trigonal Hf1 Pt1 S2 Se2 (P3m1) by rev-vdW-DF2 → E_form -0.97 eV/atom
monoclinic Al3 As1 P2 (Cc) by optB86b-vdW (remark: doubtful: it includes the strain energy of another functional's geometry) → E_form -0.60 eV/atom
rhombohedral Hg1 Se1 Sn1 Te1 (R3m) by r2SCAN meta-GGA (remark: doubtful: it includes the strain energy of another functional's geometry) → E_form -0.20 eV/atom
cubic Al1 Ta1 (Pm-3m) by PET-OMAD-S (machine-learned potential) → E_form 0.08 eV/atom; vs measured: Al1 Ta1 (phase not stated): formation enthalpy -19.2 kcal/mol, or -0.416 eV/atom (298 K)
tetragonal Co2 Ga2 La1 (P4/nmm) by DFT (PBE) → E_form -0.37 eV/atom
trigonal zinc sulphide (P3m1) by DFT (PBE) → E_form -0.80 eV/atom; vs measured: ZnS (cubic, F-43m): formation enthalpy -205.2 kJ/mol (298 K)
monoclinic Al2 Ga2 O8 Si1 (C2/m) by DFT (PBE) → E_form -2.47 eV/atom
orthorhombic Ba2 Ge3 Ni1 (Fddd) by DFT (PBE) → E_form -0.53 eV/atom
tetragonal copper indium oxide (P4mm) by SevenNet-0 (machine-learned potential) (remark: doubtful: it includes the strain energy of another functional's geometry) → E_form -0.79 eV/atom
Sr2MgWO6 (Fm-3m) by DFT-LDA (remark: doubtful: it includes the strain energy of another functional's geometry) → E_form -3.13 eV/atom
trigonal As2 Ga1 In2 Sb1 (P-3m1) by DFT (PBE) → E_form 0.00 eV/atom
hexagonal Co1 Cr1 Hf9 Mo3 (P63/mmc) by DFT (PBE) → E_form -0.15 eV/atom